We ran DFT-PBEsol on Zr$_3$Te in P4/mmm and found that its softest optical mode frequency at q = 0 (negative if unstable) is 125.5 cm⁻¹.
We ran DFT-PBEsol on IrBa$_2$O$_3$ in Immm and found that its softest optical mode frequency at q = 0 (negative if unstable) is 83.10 cm⁻¹.
We ran DFT-PBEsol on Al$_4$GaN$_2$P$_3$ in I$\bar{4}$m2 and found that its softest optical mode frequency at q = 0 (negative if unstable) is 87.19 cm⁻¹.
We ran SevenNet-l3i5 (machine-learned potential) on Al$_3$Fe$_2$Ru in P4/mmm and found that its softest optical mode frequency at q = 0 (negative if unstable) is 120.6 cm⁻¹.